Simulation summary

Crystal & Space group & Method & Result \\
\hline
Rh$_3$CuZn$_2$ & Cmmm & PET-OMat-S (machine-learned potential) & lowest zone-center optical phonon frequency (negative if imaginary) 19.04 1/cm \\
TiV$_5$ & C2/m & MEAM (force field) & lowest zone-center optical phonon frequency (negative if imaginary) 174.7 1/cm \\
Ta$_5$Co & C2/m & DFT (PBEsol) & lowest zone-center optical phonon frequency (negative if imaginary) 107.9 1/cm \\
InGa2AlS6 & C2/c & DFT (PBEsol) & lowest zone-center optical phonon frequency (negative if imaginary) 37.32 1/cm \\
YCuS2 & P3m1 & DFT (PBEsol) & lowest zone-center optical phonon frequency (negative if imaginary) 95.37 1/cm; average ε$_∞$ 9.021; long-wavelength refractive index n$_∞$ averaged over polarisation directions 3.003 \\
Ta$_7$Rh$_6$ & R-3m & DFT (PBEsol) & lowest zone-center optical phonon frequency (negative if imaginary) 57.46 1/cm \\
Sc$_6$Se$_5$S & C2/m & SevenNet-l3i5 (machine-learned potential) & lowest zone-center optical phonon frequency (negative if imaginary) 50.58 1/cm \\
CaCo2Sn2 & I4/mmm & PET-OMat-S (machine-learned potential) & lowest zone-center optical phonon frequency (negative if imaginary) 71.89 1/cm \\
HfPdSi & P-62m & PET-OMat-S (machine-learned potential) & lowest zone-center optical phonon frequency (negative if imaginary) 85.65 1/cm \\
ScAuZnIn & F-43m & DFT (PBEsol) & lowest zone-center optical phonon frequency (negative if imaginary) 100.0 1/cm \\
Mg$_5$In$_6$Al & Immm & PET-OMAD-S (machine-learned potential) & lowest zone-center optical phonon frequency (negative if imaginary) 51.80 1/cm \\
InBiTe$_2$ & R-3m & DFT (PBEsol) & lowest zone-center optical phonon frequency (negative if imaginary) 54.91 1/cm \\
Mg$_2$YCu$_2$Ge$_2$ & R-3m & MACE-MPA-0 (machine-learned potential) & lowest zone-center optical phonon frequency (negative if imaginary) 72.17 1/cm \\
BaPdSbO6 & P312 & MACE-MPA-0 (machine-learned potential) & lowest zone-center optical phonon frequency (negative if imaginary) 81.75 1/cm \\
LuTlPo$_2$ & R-3m & DFT (PBEsol) & lowest zone-center optical phonon frequency (negative if imaginary) 42.79 1/cm \\
ordered In$_{0.4}$Ga$_{0.4}$Al$_{0.2}$N & C2 & DFT (PBEsol) & lowest zone-center optical phonon frequency (negative if imaginary) 140.2 1/cm \\
VW$_3$Cr$_4$ & P4/mmm & DFT (PBEsol) & lowest zone-center optical phonon frequency (negative if imaginary) 69.98 1/cm \\
Cu$_2$SnS$_2$Se & Cmc2$_1$ & PET-OMat-S (machine-learned potential) & lowest zone-center optical phonon frequency (negative if imaginary) 45.85 1/cm \\
PdNiSn$_4$ & P4/mmm & DFT (PBEsol) & lowest zone-center optical phonon frequency (negative if imaginary) 72.18 1/cm \\
ZrTiPd & P4/mmm & DFT (PBEsol) & lowest zone-center optical phonon frequency (negative if imaginary) 88.76 1/cm \\
Zr$_2$GaN & R3m & SevenNet-l3i5 (machine-learned potential) & lowest zone-center optical phonon frequency (negative if imaginary) 101.0 1/cm \\
ordered In$_{0.4}$Ga$_{0.6}$P$_{0.2}$Sb$_{0.8}$ & R3m & DFT (PBEsol) & lowest zone-center optical phonon frequency (negative if imaginary) 26.39 1/cm \\
PdGeBi & C2/m & DFT (PBEsol) & lowest zone-center optical phonon frequency (negative if imaginary) 54.85 1/cm \\
CaRhZn & Pnma & DFT (PBEsol) & lowest zone-center optical phonon frequency (negative if imaginary) 43.11 1/cm \\